Computed values

crystal  space group  case  theory  remark  result
Cu(111) on LiTaO3(10−10) (lithium niobate structure)  -  -  r2SCAN+rVV10  this method failed a lab check: a work of adhesion's change between two substrates  reversible work per unit area to separate the interface into two free surfaces 1.01 J m⁻²; W_adh (upper limit 2 × metal surface energy) 1.01 J m⁻²; contact angle θ 117 deg
R32 Ni3Se2(10-11) on Pmmn Cu3Al(001), fit 2  -  -  r2SCAN+rVV10  -  work per unit area to separate the interface into two free surfaces 1.55 J m⁻²; d_min (film–substrate) 2.31 Å; Φ(Ni3Se2) − Φ(Cu3Al) -0.185 eV
cubic TaV  Pm-3m, #221  partner: MgO(001), face: (0 0 1)  r2SCAN+rVV10  -  W_adh with MgO(001) (DFT, r²SCAN+rVV10) 2.34 J m⁻²
monolayer SnS on IrO2(110)  -  -  r2SCAN+rVV10  the sheet didn't stay whole  unrelaxed work of separation W_sep 2.60 J m⁻²; interlayer spacing at the contact 1.53 Å; contact work function 6.08 eV; sheet-induced vacuum level shift -1.81 eV